Relaxed structures from a DFT study of Au on Si's site next to S on Si's site in Si (Fd-3m)

They can include metastable forms and reference structures, such as a clean host or a free molecule. Learned potentials proposed many of the starting structures, and made any amorphous part.

A periodic cell (AuSSi254, charge -1), relaxed in r2SCAN:
256
Lattice="-10.8885 10.8885 10.8885 10.8885 -10.8885 10.8885 10.8885 10.8885 -10.8885" pbc="T T T"
Si 10.897 8.176 -8.167
Si 8.166 10.886 -8.166
Si 9.544 6.822 -6.805
Si 6.808 9.525 -6.801
Si 9.524 12.251 -6.805
Si 5.449 5.443 -5.439
Si 10.89 5.45 -5.44
Si 8.178 8.168 -5.433
Si 8.16 13.614 -5.447
Si 4.076 4.091 -4.075
Si 9.53 4.087 -4.079
Si 6.807 6.808 -4.08
Si 12.251 6.812 -4.08
Si 4.082 9.525 -4.083
Si 9.537 9.533 -4.067
Si 6.787 12.249 -4.1
Si 5.449 2.727 -2.723
Si 10.89 2.725 -2.716
Si 8.171 5.45 -2.716
Si 13.605 5.436 -2.729
Si 2.728 5.453 -2.713
Si 5.446 8.169 -2.717
Si 10.912 8.171 -2.694
Si 2.723 10.889 -2.722
Si 8.142 10.895 -2.742
Si 5.441 13.621 -2.734
Si 2.714 16.312 -2.699
Si 6.807 4.086 -1.358
Si 12.251 4.086 -1.354
Si 17.701 4.073 -1.369
Si 4.081 6.812 -1.353
Si 9.529 6.815 -1.351
Si 1.363 9.526 -1.361
Si 6.807 9.529 -1.359
Si 9.498 12.245 -1.39
Si 4.084 12.254 -1.365
Si 9.544 1.361 -1.344
Si 1.36 14.954 -1.344
Si 5.444 0.005 -0.004
Si 10.897 -0.001 0.01
Si 16.325 -0.004 0.007
Si 2.723 2.722 -0.005
Si 8.178 2.733 0.003
Si 13.61 2.719 0.001
Si 19.059 2.715 -0.003
Si 0.006 5.439 -0.003
Si 5.446 5.449 0.003
Si 16.337 5.426 -0.005
Si 10.911 5.472 0.005
Si 2.725 8.173 0.007
Si 8.176 8.181 0.015
Si 0.002 10.888 0.001
Si 5.448 10.893 0
Si 2.722 13.601 0.01
Si 2.716 19.054 -0.004
Si 4.078 -1.357 1.357
Si 14.966 -1.365 1.366
Si 1.359 1.362 1.356
Si 6.808 1.365 1.359
Si 12.252 1.36 1.368
Si 17.693 1.358 1.361
Si -1.359 4.079 1.357
Si 4.082 4.082 1.359
Si 9.537 4.099 1.367
Si 14.97 4.078 1.363
Si 1.363 6.805 1.361
Si 6.807 6.807 1.363
Si 12.255 6.84 1.409
Si -1.357 9.528 1.363
Si 4.086 9.532 1.366
Si 9.55 9.535 1.369
Si 1.361 12.246 1.369
Si 6.813 12.25 1.361
Si 4.085 14.971 1.362
Si 1.356 17.69 1.359
Si 5.437 -2.716 2.719
Si 16.332 -2.727 2.727
Si 2.718 0.003 2.719
Si 8.166 0 2.72
Si 13.607 -0.003 2.725
Si 0.001 2.72 2.723
Si 5.434 2.712 2.721
Si 10.887 2.724 2.725
Si 16.331 2.719 2.722
Si -2.715 5.436 2.727
Si 2.723 5.444 2.723
Si 8.142 5.424 2.73
Si 13.607 5.437 2.725
Si 0.002 8.166 2.722
Si 5.448 8.166 2.727
Si -2.716 10.891 2.725
Si 2.724 10.891 2.725
Si 8.177 10.89 2.724
Si -0.003 13.611 2.725
Si 5.448 13.61 2.721
Si 2.72 16.332 2.72
Si -2.703 16.356 2.73
Si 10.864 8.164 2.777
Si 1.363 -1.354 4.083
Si 6.805 -1.362 4.081
Si 12.247 -1.366 4.085
Si 4.075 1.358 4.083
Si 9.524 1.361 4.085
Si 14.964 1.36 4.08
Si 1.359 4.086 4.083
Si 6.787 4.066 4.084
Si 12.24 4.084 4.092
Si 17.686 4.086 4.081
Si -1.365 6.812 4.081
Si 4.084 6.801 4.088
Si 9.498 6.776 4.079
Si 14.923 6.84 4.077
Si 1.361 9.534 4.08
Si 6.813 9.527 4.084
Si 12.238 9.488 4.094
Si -1.364 12.258 4.092
Si 4.087 12.251 4.085
Si -4.055 15 4.079
Si 1.36 14.974 4.085
Si 2.722 -2.722 5.441
Si 8.171 -2.725 5.437
Si 13.611 -2.728 5.444
Si -0.001 0.002 5.447
Si 5.443 -0.001 5.441
Si 10.889 0 5.443
Si 16.322 -0.002 5.435
Si 2.719 2.722 5.447
Si 8.16 2.719 5.448
Si 13.607 2.724 5.445
Si -0.004 5.449 5.442
Si -2.751 8.171 5.42
Si 2.722 8.176 5.435
Si 8.167 8.161 5.449
Si 10.893 10.849 5.439
Si -0.003 10.891 5.445
Si 5.448 10.887 5.444
Si 2.72 13.609 5.443
Si 5.446 16.327 5.437
Si 5.441 5.432 5.455
Si 10.879 5.446 5.453
Si 13.555 8.163 5.468
Si -5.443 10.943 5.468
Si -2.725 13.619 5.453
Si 6.813 -4.092 6.796
Si 12.25 -4.092 6.802
Si 4.081 -1.36 6.801
Si 9.53 -1.365 6.802
Si 1.352 1.369 6.807
Si 6.798 1.359 6.809
Si 12.247 1.361 6.808
Si -1.366 4.087 6.801
Si 4.077 4.072 6.822
Si 9.523 4.079 6.809
Si 14.965 4.099 6.795
Si -4.094 6.815 6.803
Si 1.36 6.822 6.788
Si 6.802 6.803 6.808
Si 12.253 6.776 6.834
Si -1.378 9.533 6.795
Si 4.085 9.528 6.805
Si 9.519 9.533 6.813
Si -4.055 12.245 6.834
Si 6.813 12.248 6.802
Si 1.36 12.251 6.808
Si 4.086 14.968 6.802
Si 5.449 -2.728 8.148
Si 2.714 5.467 8.146
Si 8.173 -5.452 8.158
Si 10.895 -2.725 8.161
Si 2.719 0.002 8.159
Si 8.173 0.004 8.159
Si -0.01 2.731 8.168
Si 5.438 2.698 8.195
Si 10.884 2.719 8.172
Si -2.729 5.45 8.161
Si 8.16 5.438 8.172
Si -5.46 8.181 8.157
Si -0.012 8.168 8.154
Si 5.441 8.163 8.171
Si 10.883 8.161 8.165
Si -2.703 10.895 8.19
Si 2.721 10.886 8.166
Si 8.156 10.881 8.176
Si 5.446 13.603 8.161
Si 12.25 -6.81 9.519
Si 4.104 -4.103 9.508
Si 9.536 -4.092 9.519
Si 6.824 -1.383 9.508
Si 9.523 1.359 9.534
Si -4.087 4.086 9.525
Si 1.364 4.112 9.499
Si 6.794 4.08 9.538
Si -6.808 6.806 9.525
Si -1.365 6.808 9.525
Si 4.081 6.802 9.529
Si 9.524 6.803 9.53
Si -4.086 9.529 9.525
Si 1.356 9.525 9.524
Si 6.797 9.528 9.535
Si -6.806 12.25 9.519
Si 4.083 12.247 9.527
Si 1.366 -1.314 9.563
Si 4.035 1.354 9.563
Si 2.746 -2.747 10.864
Si 8.184 -2.728 10.883
Si 5.468 -0.025 10.864
Si -0.025 0.055 10.886
Si -2.722 2.727 10.883
Si 2.666 2.746 10.886
Si 8.138 2.698 10.894
Si -5.448 5.448 10.886
Si -0.006 5.443 10.883
Si 5.429 5.434 10.903
Si 10.877 5.432 10.891
Si -2.728 8.169 10.886
Si 2.716 8.162 10.888
Si 8.161 8.163 10.891
Si 10.888 10.886 10.883
S 4.206 -1.485 12.126
Si 6.825 -4.104 12.228
Si 1.349 1.372 12.21
Si 1.36 6.797 12.25
Si 9.527 9.528 12.247
Si 6.769 1.354 12.297
Si -1.37 4.091 12.256
Si 4.075 4.06 12.257
Si 9.51 4.072 12.255
Si -4.092 6.813 12.25
Si 6.803 6.802 12.251
Si -1.361 9.525 12.25
Si 5.468 -2.748 13.586
Si 0.005 2.716 13.572
Si 2.719 5.432 13.613
Si -2.732 5.453 13.604
Si -0.001 8.161 13.609
Au 2.619 0.1 13.711
Si 5.446 2.745 13.666
Si 6.769 -1.314 14.966
Si -1.332 1.354 14.965
Si 4.121 1.371 14.982
Si -4.076 4.079 14.97
Si 1.367 4.053 14.965
Si -6.806 6.805 14.969
Si -1.358 6.797 14.97
Si 4.082 6.797 14.972
Si 5.439 -5.417 16.309
Si -2.708 2.709 16.32
Si 2.76 2.716 16.327
Si 0.011 5.429 16.32
Si 4.075 -1.354 17.671
Si 1.367 1.354 17.665
Si -1.354 4.075 17.686
Si 2.719 0.002 19.043
Si 0.011 2.709 19.04
Si 1.36 -1.361 20.408
Si -1.358 1.359 20.408
